{"formula": "tetragonal TlKCl4", "sg": "I-4", "xc": "r²SCAN+rVV10", "mass density [g/cc]": 3.58, "crystal binding energy relative to isolated atoms [eV atom⁻¹]": 2.79}